Computed values

W3Ti5Si6Ge2 (space group Pmm2) by LDA => electronic DOS in a window of about ±0.4 eV centered on the Fermi energy 0.511 states/eV per atom